At the r²SCAN level, monoclinic Pb2P2S6 (lead hexathiohypodiphosphate) [#14] shows a ρ of 4.65 g/cm^3, a formation energy with respect to competing phases of -50 meV atom⁻¹ and an atomisation energy per atom of 3.56 eV/atom. Experimentally, Pb2P2S6 (P21/c) has a density of 4.79 g/cm³ (monoclinic, single crystal, X-ray).